DFT results

Compound  Symmetry  Case  Functional  Remark  Result
Sn5Ge2Si3  Imm2  -  r2SCAN  -  atomic volume 27.7 Å^3/atom
GeSc2Te4  R-3m  (0001)-plane biaxial strain: +1.5%, cell clamped out of plane  rVV10  -  strain energy per atom 3.765 meV per atom; mean in-plane stress σ_∥ (positive = tensile) 1.290 GPa
VMoSi4  C2/m  -  PBEsol  -  heat of formation -0.57 eV/atom
CrZnAl2  I-4m2  -  r2SCAN  doubtful: a missing or small moment may come from starting with too little spin, or none  atomic volume 13.4 Å^3/atom
Sc2Zr3Zn2  R3m  -  PET-MAD-S 1.6 (machine-learned potential)  -  elastic modulus C44 27.22 GPa; Poisson's ratio ν_H in the Hill approximation 0.282; longitudinal sound velocity v_l (polycrystalline) 4.674 km s⁻¹; polycrystalline shear wave velocity 2.576 km s⁻¹; Debye temperature Θ_D from the average sound velocity 310.7 K
Sc2BrCl5  P1  -  HSE06+D3  -  highest Γ-point phonon frequency of the simulation cell 355.0 cm-1; enthalpy of mixing ΔH_mix from the R-3 end members ScBr3 and ScCl3 1.754 meV per atom
CaMgIn2  Fm-3m  -  SOGGA11  without LO-TO splitting  highest-frequency Γ mode without LO–TO splitting 161 cm-1
ordered GaP0.4Sb0.6  R3m  -  PBEsol  -  Hill-averaged shear modulus G_H 36.41 GPa; Hill Young's modulus E_H 90.95 GPa; elastic modulus C11 113.3 GPa; elastic modulus C12 35.11 GPa; elastic modulus C13 29.82 GPa; elastic modulus C33 127.4 GPa
TaNi  P4/mmm  lattice fixed to that of TaPt  EAM (force field)  doubtful: it relaxed to a cell whose proportions differ from the given one's by over 8%  lowest q = 0 optical phonon frequency ν_opt (minus sign if imaginary) 81.89 cm-1
ordered Ta0.5Nb0.5Ru  P4/mmm  -  PET-OMAD-S (machine-learned potential)  -  elastic modulus C44 66.51 GPa; Poisson's ratio ν_H in the Hill approximation 0.355; longitudinal sound velocity v_l (polycrystalline) 5.154 km s⁻¹; polycrystalline shear wave velocity 2.443 km s⁻¹; Debye temperature Θ_D from the average sound velocity 327.8 K
Sr2OsO6  P-3  -  r2SCAN  without LO-TO splitting  highest-frequency Γ mode without LO–TO splitting 821 cm-1
ScSbSe  P4/nmm  -  PBEsol  -  elastic modulus C33 115.8 GPa; elastic modulus C44 26.20 GPa; Poisson's ratio ν_H in the Hill approximation 0.228; longitudinal sound velocity v_l (polycrystalline) 4.452 km s⁻¹; polycrystalline shear wave velocity 2.643 km s⁻¹; Debye temperature Θ_D from the average sound velocity 305.7 K
KLi2P  Pmmn  -  PBEsol  -  heat of formation -0.55 eV/atom
Rb2NaInI4  P2/m  -  r2SCAN  -  min. Rb–1NN distance 3.605 Å; distance from rubidium to the furthest atom in its first coordination sphere 3.735 Å
1T-SiTe2  -  ε_biax = -1.2% in the (0001) plane  rVV10  -  atomic volume 28.3 Å^3/atom
LaY2Cd  P4/mmm  -  r2SCAN+D3(BJ)-ATM  -  heat of formation -0.18 eV/atom